Simulation summary

Calculations on a zinc interstitial defect in 3C-silicon carbide (charge +2, no free-carrier scattering, 1e20 defects/cm³) with PBEsol (partly with r²SCAN force constants) + T-matrix and Boltzmann transport (remark: the same calculation in r2SCAN missed its lab check on dopants that give free carriers; the defect's scattering is probably a little low; may not be converged in the phonon mesh) yield a lattice thermal conductivity κ$_{L}$ at 200 K of 268 W/mK, a lattice thermal conductivity κ$_{L}$ at 400 K of 148 W/mK and a lattice thermal conductivity κ$_{L}$ at 600 K of 106 W/mK.
Calculations on a substitutional hydrogen impurity at the arsenic site in cubic boron arsenide (space group No. 216) (neutral, H relaxed off the site, 1e20 defects/cm³) with PBEsol (partly with r²SCAN force constants) + T-matrix and Boltzmann transport (remark: the same calculation in r2SCAN missed its lab check; from a small supercell, whose images affect the defect strongly) yield a lattice thermal conductivity κ$_{L}$ at 200 K of 133 W/mK, a lattice thermal conductivity κ$_{L}$ at 400 K of 81.9 W/mK and a lattice thermal conductivity κ$_{L}$ at 600 K of 65.2 W/mK.
Calculations on substitutional nickel in carbon (space group No. 227) (charge +1, 1 unpaired electron, no free-carrier scattering, 1e20 defects/cm³) with r²SCAN + T-matrix and Boltzmann transport (remark: this method missed its lab check on dopants that give free carriers; leaves out scattering by the defect's spin or reorientation; rough, as its spin state depends on the k-points; rough, as a distortion around the defect is nearly unstable) yield a lattice thermal conductivity κ$_{L}$ at 200 K of 226 W/mK, a lattice thermal conductivity κ$_{L}$ at 400 K of 337 W/mK and a lattice thermal conductivity κ$_{L}$ at 600 K of 339 W/mK.
With HSE06 (partly with r²SCAN force constants) + T-matrix and Boltzmann transport, we obtain for a chlorine interstitial defect in diamond cubic silicon (charge +1, no free-carrier scattering, 1e20 defects/cm³) (remark: the same calculation in r2SCAN missed its lab check on dopants that give free carriers; from a small supercell, whose images affect the defect strongly; rough, as an atom is too loosely held to be harmonic) a lattice thermal conductivity κ$_{L}$ at 200 K of 155 W/mK, a lattice thermal conductivity κ$_{L}$ at 400 K of 78.0 W/mK and a lattice thermal conductivity κ$_{L}$ at 600 K of 53.4 W/mK.
Calculations on a substitutional antimony impurity at the aluminum site in corundum (alumina) (neutral, 1e20 defects/cm³, averaged over directions) with HSE06 (partly with r²SCAN force constants) + T-matrix and Boltzmann transport (remark: the same calculation in r2SCAN missed its lab check; may not be converged in the phonon mesh) yield a lattice thermal conductivity κ$_{L}$ at 200 K of 39.7 W/mK, a lattice thermal conductivity κ$_{L}$ at 400 K of 19.4 W/mK and a lattice thermal conductivity κ$_{L}$ at 600 K of 13.5 W/mK.
With r²SCAN + T-matrix and Boltzmann transport, we obtain for a substitutional zirconium impurity at the gallium site in wurtzite gallium nitride (space group No. 186) (charge +1, no free-carrier scattering, 1e20 defects/cm³, averaged over directions) (remark: this method missed its lab check on dopants that give free carriers; the defect's scattering is probably a little low) a lattice thermal conductivity κ$_{L}$ at 200 K of 221 W/mK, a lattice thermal conductivity κ$_{L}$ at 400 K of 119 W/mK and a lattice thermal conductivity κ$_{L}$ at 600 K of 82.4 W/mK.
With HSE06 (partly with r²SCAN force constants) + T-matrix and Boltzmann transport, we obtain for Sb on Zn's site in wurtzite ZnO (space group P63mc) (charge +3, no free-carrier scattering, 1e20 defects/cm³, averaged over directions) (remark: the same calculation in r2SCAN missed its lab check on dopants that give free carriers; the defect's scattering is probably a little low; the change in the bonds probably reaches beyond the atoms calculated) a lattice thermal conductivity κ$_{L}$ at 200 K of 39.2 W/mK, a lattice thermal conductivity κ$_{L}$ at 400 K of 21.5 W/mK and a lattice thermal conductivity κ$_{L}$ at 600 K of 14.9 W/mK.
Calculations on a substitutional cobalt impurity at the indium site in indium gallium zinc oxide (space group No. 160) (ordered model, neutral, 1e20 defects/cm³, averaged over directions) with r²SCAN + T-matrix and Boltzmann transport (remark: this method missed its lab check; the real, disordered material conducts heat much less well) yield a lattice thermal conductivity κ$_{L}$ at 200 K of 38.9 W/mK, a lattice thermal conductivity κ$_{L}$ at 400 K of 16.3 W/mK and a lattice thermal conductivity κ$_{L}$ at 600 K of 10.4 W/mK.
With r²SCAN + T-matrix and Boltzmann transport, we obtain for a substitutional chlorine impurity at the oxygen site in beta-gallium oxide (threefold (two octahedral Ga neighbors) O site, charge +1, no free-carrier scattering, 1e20 defects/cm³, averaged over directions) (remark: this method missed its lab check on dopants that give free carriers; the defect's scattering is probably a little low) a lattice thermal conductivity κ$_{L}$ at 200 K of 26.6 W/mK, a lattice thermal conductivity κ$_{L}$ at 400 K of 12.3 W/mK and a lattice thermal conductivity κ$_{L}$ at 600 K of 8.16 W/mK.
With r²SCAN + T-matrix and Boltzmann transport, we obtain for a boron interstitial defect in periclase (magnesium oxide) (charge +3, no free-carrier scattering, 1e20 defects/cm³) (remark: this method missed its lab check on dopants that give free carriers; the defect's scattering is probably a little low) a lattice thermal conductivity κ$_{L}$ at 200 K of 51.0 W/mK, a lattice thermal conductivity κ$_{L}$ at 400 K of 27.9 W/mK and a lattice thermal conductivity κ$_{L}$ at 600 K of 19.2 W/mK.
With HSE06 (partly with r²SCAN force constants) + T-matrix and Boltzmann transport, we obtain for interstitial Ni in zinc-blende AlAs (space group F-43m) (neutral, 1e20 defects/cm³) (remark: the same calculation in r2SCAN missed its lab check; rough, as an atom is too loosely held to be harmonic) a lattice thermal conductivity κ$_{L}$ at 200 K of 51.2 W/mK, a lattice thermal conductivity κ$_{L}$ at 400 K of 30.2 W/mK and a lattice thermal conductivity κ$_{L}$ at 600 K of 22.0 W/mK.
Calculations on a substitutional antimony impurity at the gallium site in zinc blende gallium phosphide (space group No. 216) (neutral, 1e20 defects/cm³) with r²SCAN + T-matrix and Boltzmann transport (remark: this method missed its lab check; its structure depends on the supercell's size) yield a lattice thermal conductivity κ$_{L}$ at 200 K of 30.8 W/mK, a lattice thermal conductivity κ$_{L}$ at 400 K of 19.1 W/mK and a lattice thermal conductivity κ$_{L}$ at 600 K of 14.3 W/mK.
With r²SCAN + T-matrix and Boltzmann transport, we obtain for a substitutional titanium impurity at the boron site in zinc blende boron phosphide (space group No. 216) (charge +1, Ti relaxed off the site, no free-carrier scattering, 1e20 defects/cm³) (remark: this method missed its lab check on dopants that give free carriers) a lattice thermal conductivity κ$_{L}$ at 200 K of 240 W/mK, a lattice thermal conductivity κ$_{L}$ at 400 K of 113 W/mK and a lattice thermal conductivity κ$_{L}$ at 600 K of 81.6 W/mK.
With r²SCAN + T-matrix and Boltzmann transport, we obtain for an oxygen interstitial defect in B3 aluminum phosphide (neutral, 1e20 defects/cm³) (remark: this method missed its lab check; may not be converged in the phonon mesh; rough, as an atom is too loosely held to be harmonic; its structure depends on the supercell's size) a lattice thermal conductivity κ$_{L}$ at 200 K of 83.5 W/mK, a lattice thermal conductivity κ$_{L}$ at 400 K of 46.2 W/mK and a lattice thermal conductivity κ$_{L}$ at 600 K of 31.8 W/mK.
Calculations on Mg on Be's site in wurtzite BeO (space group P63mc) (neutral, 1e20 defects/cm³, averaged over directions) with HSE06 (partly with r²SCAN force constants) + T-matrix and Boltzmann transport (remark: the same calculation in r2SCAN missed its lab check) yield a lattice thermal conductivity κ$_{L}$ at 200 K of 302 W/mK, a lattice thermal conductivity κ$_{L}$ at 400 K of 166 W/mK and a lattice thermal conductivity κ$_{L}$ at 600 K of 114 W/mK.
With PBEsol (partly with r²SCAN force constants) + T-matrix and Boltzmann transport, we obtain for a substitutional hydrogen impurity at the antimony site in zinc blende gallium antimonide (charge -2, H relaxed off the site, like an interstitial beside a vacancy, no free-carrier scattering, 1e20 defects/cm³) (remark: the same calculation in r2SCAN missed its lab check on dopants that give free carriers; the defect's scattering is probably a little low; from a small supercell, whose images affect the defect strongly; the host's gap nearly or wholly closes in this functional; rough, as an atom is too loosely held to be harmonic) a lattice thermal conductivity κ$_{L}$ at 200 K of 7.56 W/mK, a lattice thermal conductivity κ$_{L}$ at 400 K of 5.32 W/mK and a lattice thermal conductivity κ$_{L}$ at 600 K of 4.18 W/mK.
Calculations on a substitutional hafnium impurity at the silicon site in zinc blende Ge$_{0.5}$Si$_{0.5}$ (ordered model, neutral, 1e20 defects/cm³) with PBEsol (partly with r²SCAN force constants) + T-matrix and Boltzmann transport (remark: the same calculation in r2SCAN missed its lab check; from a small supercell, whose images affect the defect strongly; the real, disordered material conducts heat much less well) yield a lattice thermal conductivity κ$_{L}$ at 200 K of 37.2 W/mK, a lattice thermal conductivity κ$_{L}$ at 400 K of 22.9 W/mK and a lattice thermal conductivity κ$_{L}$ at 600 K of 17.4 W/mK.
With HSE06 (partly with r²SCAN force constants) + T-matrix and Boltzmann transport, we obtain for a substitutional carbon impurity at the oxygen site in bixbyite indium oxide (space group No. 206) (charge +4, C relaxed off the site, like an interstitial beside a vacancy, no free-carrier scattering, 1e20 defects/cm³) (remark: the same calculation in r2SCAN missed its lab check on dopants that give free carriers; the defect's scattering is probably a little low; the change in the bonds probably reaches beyond the atoms calculated; rough, as an atom is too loosely held to be harmonic) a lattice thermal conductivity κ$_{L}$ at 200 K of 12.3 W/mK, a lattice thermal conductivity κ$_{L}$ at 400 K of 6.87 W/mK and a lattice thermal conductivity κ$_{L}$ at 600 K of 5.06 W/mK.
Calculations on a substitutional titanium impurity at the boron site in zinc blende boron nitride (charge +1, no free-carrier scattering, 1e20 defects/cm³) with PBEsol (partly with r²SCAN force constants) + T-matrix and Boltzmann transport (remark: the same calculation in r2SCAN missed its lab check on dopants that give free carriers; the defect's scattering is probably a little low; from a small supercell, whose images affect the defect strongly) yield a lattice thermal conductivity κ$_{L}$ at 200 K of 484 W/mK, a lattice thermal conductivity κ$_{L}$ at 400 K of 297 W/mK and a lattice thermal conductivity κ$_{L}$ at 600 K of 254 W/mK.
Calculations on a substitutional titanium impurity at the indium site in zinc blende indium arsenide (space group No. 216) (charge +1, no free-carrier scattering, 1e20 defects/cm³) with r²SCAN + T-matrix and Boltzmann transport (remark: this method missed its lab check on dopants that give free carriers; the defect's scattering is probably a little low; the host's gap nearly or wholly closes in this functional) yield a lattice thermal conductivity κ$_{L}$ at 200 K of 22.6 W/mK, a lattice thermal conductivity κ$_{L}$ at 400 K of 12.2 W/mK and a lattice thermal conductivity κ$_{L}$ at 600 K of 8.10 W/mK.
Calculations on substitutional nitrogen in alpha-germanium (charge -1, no free-carrier scattering, 1e20 defects/cm³) with r²SCAN + T-matrix and Boltzmann transport (remark: this method missed its lab check on dopants that give free carriers; sensitive to a small gap between the defect's levels) yield a lattice thermal conductivity κ$_{L}$ at 200 K of 59.0 W/mK, a lattice thermal conductivity κ$_{L}$ at 400 K of 32.9 W/mK and a lattice thermal conductivity κ$_{L}$ at 600 K of 22.8 W/mK.
With HSE06 (partly with r²SCAN force constants) + T-matrix and Boltzmann transport, we obtain for a lithium interstitial defect in monoclinic hafnium oxide (space group No. 14) (charge +1, no free-carrier scattering, 1e20 defects/cm³, averaged over directions) (remark: the same calculation in r2SCAN missed its lab check on dopants that give free carriers; the defect's scattering is probably a little low; the host's anharmonic force constants fit less well than usual; rough, as an atom is too loosely held to be harmonic) a lattice thermal conductivity κ$_{L}$ at 200 K of 18.3 W/mK, a lattice thermal conductivity κ$_{L}$ at 400 K of 8.86 W/mK and a lattice thermal conductivity κ$_{L}$ at 600 K of 6.06 W/mK.
With r²SCAN + T-matrix and Boltzmann transport, we obtain for Li on Si's site in β-Si3N4 (space group P63/m) (charge -3, no free-carrier scattering, 1e20 defects/cm³, averaged over directions) (remark: this method missed its lab check on dopants that give free carriers; the defect's scattering is probably a little low; this method makes the pure crystal's conductivity far too high) a lattice thermal conductivity κ$_{L}$ at 200 K of 158 W/mK, a lattice thermal conductivity κ$_{L}$ at 400 K of 81.1 W/mK and a lattice thermal conductivity κ$_{L}$ at 600 K of 56.1 W/mK.
Calculations on a substitutional bromine impurity at the nitrogen site in wurtzite aluminum nitride (space group No. 186) (charge +2, no free-carrier scattering, 1e20 defects/cm³, averaged over directions) with PBEsol (partly with r²SCAN force constants) + T-matrix and Boltzmann transport (remark: the same calculation in r2SCAN missed its lab check on dopants that give free carriers; the defect's scattering is probably a little low) yield a lattice thermal conductivity κ$_{L}$ at 200 K of 156 W/mK, a lattice thermal conductivity κ$_{L}$ at 400 K of 89.9 W/mK and a lattice thermal conductivity κ$_{L}$ at 600 K of 66.0 W/mK.
With r²SCAN + T-matrix and Boltzmann transport, we obtain for interstitial H in zinc-blende GaAs (space group F-43m) (charge +1, no free-carrier scattering, 1e20 defects/cm³) (remark: this method missed its lab check on dopants that give free carriers; the defect's scattering is probably a little low; rough, as an atom is too loosely held to be harmonic) a lattice thermal conductivity κ$_{L}$ at 200 K of 38.2 W/mK, a lattice thermal conductivity κ$_{L}$ at 400 K of 21.2 W/mK and a lattice thermal conductivity κ$_{L}$ at 600 K of 14.5 W/mK.
Calculations on a substitutional germanium impurity at the indium site in zinc blende indium phosphide (space group No. 216) (charge +1, no free-carrier scattering, 1e20 defects/cm³) with HSE06 (partly with r²SCAN force constants) + T-matrix and Boltzmann transport (remark: the same calculation in r2SCAN missed its lab check on dopants that give free carriers; the defect's scattering is probably a little low) yield a lattice thermal conductivity κ$_{L}$ at 200 K of 59.0 W/mK, a lattice thermal conductivity κ$_{L}$ at 400 K of 31.2 W/mK and a lattice thermal conductivity κ$_{L}$ at 600 K of 20.6 W/mK.